At the revPBE level, MoSiC2 [P3m1] (P3m1 order with 12% unlike pairs) (remark: doubtful: it includes the strain energy of another functional's geometry) shows an energy relative to the P3m1 order with 25% unlike pairs of -20.18 meV/atom.

At the revPBE level, trigonal ordered InP₀.₅Sb₀.₅ [P3m1] (P3m1 order with 12% unlike pairs) (remark: doubtful: it includes the strain energy of another functional's geometry) shows an energy relative to the P3m1 order with 25% unlike pairs of -1.520 meV/atom.

At the HSE06 hybrid DFT level, hexagonal C2 Si1 Ti1 [P6₃mc] (P3m1 order with 50% unlike pairs) (remark: doubtful: it includes the strain energy of another functional's geometry) shows an energy relative to the P3m1 order with 25% unlike pairs of 47.95 meV/atom.

According to DFT-LDA, trigonal ordered In₀.₅Ga₀.₅N [P3m1] (P3m1 order with 12% unlike pairs) has an energy relative to the P3m1 order with 25% unlike pairs of 0.254 meV/atom.

According to GGA-PBEsol, TaSiC2 [P3m1] (P3m1 order with 38% unlike pairs) has an energy relative to the P3m1 order with 25% unlike pairs of 46.04 meV/atom.

According to PBE+D4, Ga4TeSe2S [P3m1] (P3m1 order with 12% unlike pairs) (remark: doubtful: it includes the strain energy of another functional's geometry) has an energy relative to the P3m1 order with 25% unlike pairs of 0.486 meV/atom.

At the DFT-LDA level, trigonal Ga4 S1 Se1 Te2 [P3m1] (P3m1 order with 0% unlike pairs) shows an energy relative to the P3m1 order with 25% unlike pairs of 0.055 meV/atom.

At the GGA-PBEsol level, trigonal ordered InP₀.₅As₀.₅ [P3m1] (P3m1 order with 12% unlike pairs) shows an energy relative to the P3m1 order with 25% unlike pairs of -0.154 meV/atom.

According to GGA-PBEsol, SnSiC2 [P63mc] (P3m1 order with 50% unlike pairs) has an energy relative to the P3m1 order with 25% unlike pairs of -10.16 meV/atom.

According to r2SCAN meta-GGA, hexagonal ordered CdS₀.₅Te₀.₅ [P6₃mc] (P3m1 order with 50% unlike pairs) has an energy relative to the P3m1 order with 25% unlike pairs of 5.072 meV/atom.

According to DFT-LDA, trigonal ordered Ga₀.₆₂₅Al₀.₃₇₅As [P3m1] (P3m1 order with 12% unlike pairs) (remark: doubtful: it includes the strain energy of another functional's geometry) has an energy relative to the P3m1 order with 25% unlike pairs of -0.613 meV/atom.

At the GGA-PBE level, trigonal ordered In₀.₅Al₀.₅N [P3m1] (P3m1 order with 12% unlike pairs) shows an energy relative to the P3m1 order with 25% unlike pairs of -0.168 meV/atom.

According to PBE+D3(BJ), trigonal In4 S2 Se1 Te1 [P3m1] (P3m1 order with 12% unlike pairs) has an energy relative to the P3m1 order with 25% unlike pairs of -0.709 meV/atom.